Computed values

We ran rev-vdW-DF2 on subsurface interstitial H under the ferromagnetic Co(0001) surface (H coverage 10.5 atoms/nm² (5 per cell), most weakly bound atom at its most stable subsurface site within 2.15 Å of the surface, the rest staying adsorbed) (remark: this method missed its lab check on pure metals) and found that its relative energy (on-surface hydrogen taken as zero) is 0.64 eV.

We ran rev-vdW-DF2 on H at a subsurface interstitial site of Rh(100) (H coverage 15.5 atoms/nm² (9 per cell), most weakly bound atom at its most stable subsurface site within 2.15 Å of the surface, the rest staying adsorbed) (remark: this method missed its lab check on pure metals) and found that its relative energy (on-surface hydrogen taken as zero) is 0.65 eV.

We ran r2SCAN+rVV10 on rescaled rev-vdW-DF2 geometries on subsurface interstitial H under the Al-terminated γ-TiAl(110) surface (indices of the four-atom cell, the most weakly bound atom of an adsorbed layer of 10.2 H atoms/nm² (7 per cell), with the others left on the surface, most stable site 2.15 to 5 Å deep) (remark: the same calculation in rev-vdW-DF2 missed its lab check on pure metals; the slab may have a lower magnetic state) and found that its relative energy (on-surface hydrogen taken as zero) is 0.13 eV.

We ran r2SCAN+rVV10 on rescaled rev-vdW-DF2 geometries on Si-terminated hexagonal MoSi2(10-11) with subsurface interstitial H (H coverage 9.8 atoms/nm² (7 per cell), most weakly bound atom at its most stable subsurface site within 2.15 Å of the surface, the rest staying adsorbed) (remark: the same calculation in rev-vdW-DF2 missed its lab check on pure metals) and found that its relative energy (on-surface hydrogen taken as zero) is 1.23 eV.